monoclinic YLa3TeSe3At4 in Cm
functional: optB86b-vdW
remark: doubtful: it includes the strain energy of another functional's geometry
mixing energy relative to La4TeSe3At4 and Y4TeSe3At4 in the Cm structure: 11.16 meV per atom